First-principles data

[PBEsol] gallium arsenide, neutral Ga monovacancy, supercell of 32 atoms (remark: doubtful: the moment doesn't fit the electron count, so bands are partly filled on this k-mesh): net spin magnetic moment per cell = 1.648 μB, largest local magnetic moment (spin contribution) = 0.085 μB
[PBE] scandium nitride (I4/mmm), Ge substitutional on N, doped with 6.25% germanium and biaxially strained by -3% in the (001) plane (remark: doubtful): net spin magnetic moment per cell = 0.406 μB, largest local magnetic moment (spin contribution) = 0.106 μB